[B2GP-PLYP-D3(BJ)//ωB97X-D3(BJ)] gaseous TaCl4(NH2), name: amidotetrachlorotantalum (remark: not checked against measurements): vertical ionization energy = 10.65 eV, adiabatic ionization energy = 9.45 eV, vertical electron affinity = 1.83 eV, adiabatic electron affinity = 2.09 eV, anion vertical detachment energy = 2.35 eV
[ωB97M-V//ωB97X-D3(BJ)] gaseous Rh(Me-amd)(C2H4), name: (N,N'-dimethylacetamidinato)(ethylene)rhodium (remark: not checked against measurements): vertical ionization energy = 6.79 eV, adiabatic ionization energy = 6.48 eV, adiabatic electron affinity = 0.77 eV, anion vertical detachment energy = 1.54 eV
[CCSD(T)//ωB97X-D3(BJ)] gaseous SiOCl, name: chlorooxosilicon (remark: not checked against measurements): vertical ionization energy = 10.07 eV, vertical electron affinity = 2.64 eV, adiabatic electron affinity = 3.17 eV, anion vertical detachment energy = 3.69 eV
[PBE0-D3(BJ)//ωB97X-D3(BJ)] gaseous Sn(CF3), name: (trifluoromethyl)tin (remark: not checked against measurements): vertical ionization energy = 7.80 eV, adiabatic ionization energy = 7.70 eV, vertical electron affinity = 1.61 eV, adiabatic electron affinity = 1.70 eV, anion vertical detachment energy = 1.77 eV
[r2SCAN-D4//ωB97X-D3(BJ)] gaseous WCl3Br2, name: dibromotrichlorotungsten (remark: not checked against measurements): vertical ionization energy = 8.21 eV, adiabatic ionization energy = 8.15 eV, vertical electron affinity = 2.87 eV, adiabatic electron affinity = 3.24 eV, anion vertical detachment energy = 3.32 eV
[PBE0-D3(BJ)//ωB97X-D3(BJ)] gaseous RuCl2(CO)2, name: dicarbonyldichlororuthenium (remark: not checked against measurements): vertical ionization energy = 9.51 eV, vertical electron affinity = 2.11 eV, adiabatic electron affinity = 3.20 eV, anion vertical detachment energy = 4.45 eV
[B2GP-PLYP-D3(BJ)//ωB97X-D3(BJ)] gaseous BHF2, name: difluoroborane: vertical ionization energy = 14.29 eV
[PBE0-D3(BJ)//ωB97X-D3(BJ)] gaseous P(NH2)3, name: triaminophosphine (remark: not checked against measurements): vertical ionization energy = 8.25 eV, adiabatic ionization energy = 7.32 eV
[r2SCAN-D4//ωB97X-D3(BJ)] gaseous GaH3(PMe3), name: trihydrido(trimethylphosphine)gallium (remark: not checked against measurements): vertical ionization energy = 9.09 eV, adiabatic ionization energy (the cation is in loosely held pieces) = 7.49 eV
[B2GP-PLYP-D3(BJ)//ωB97X-D3(BJ)] gaseous MgEt2, name: diethylmagnesium (remark: not checked against measurements): vertical ionization energy = 7.94 eV, adiabatic ionization energy = 7.48 eV, adiabatic electron affinity = 0.11 eV, anion vertical detachment energy = 0.53 eV
[r2SCAN-D4//ωB97X-D3(BJ)] gaseous ZnEt2(OMe2), name: (dimethyl ether)diethylzinc (remark: not checked against measurements): vertical ionization energy = 7.71 eV, adiabatic ionization energy = 7.04 eV
[B2GP-PLYP-D3(BJ)//ωB97X-D3(BJ)] gaseous SnH2(CF3), name: dihydrido(trifluoromethyl)tin (remark: not checked against measurements): vertical ionization energy = 8.95 eV, adiabatic ionization energy = 8.00 eV, vertical electron affinity = 1.92 eV, adiabatic electron affinity = 2.60 eV, anion vertical detachment energy = 3.15 eV
[B2GP-PLYP-D3(BJ)//ωB97X-D3(BJ)] gaseous GaCl3(NCMe), name: (acetonitrile)trichlorogallium (remark: not checked against measurements): vertical ionization energy = 10.56 eV, adiabatic ionization energy = 9.89 eV, adiabatic electron affinity (the anion is in loosely held pieces) = 1.43 eV, anion vertical detachment energy (the anion is in loosely held pieces) = 3.68 eV
[CCSD(T)//ωB97X-D3(BJ)] gaseous B(vinyl)Cl2, name: dichloro(vinyl)borane (remark: not checked against measurements): vertical ionization energy = 10.96 eV, adiabatic ionization energy = 10.35 eV, vertical electron affinity = 0.28 eV, adiabatic electron affinity = 0.63 eV, anion vertical detachment energy = 0.79 eV
[PBE0-D3(BJ)//ωB97X-D3(BJ)] gaseous SbHBr, name: bromohydridoantimony (remark: not checked against measurements): vertical ionization energy = 8.39 eV, adiabatic ionization energy = 8.35 eV, vertical electron affinity = 1.51 eV, adiabatic electron affinity = 1.64 eV, anion vertical detachment energy = 1.69 eV
[B2GP-PLYP-D3(BJ)//ωB97X-D3(BJ)] gaseous SnMe2I, name: iododimethyltin (remark: not checked against measurements): vertical ionization energy = 7.55 eV, adiabatic ionization energy = 6.76 eV, adiabatic electron affinity = 2.44 eV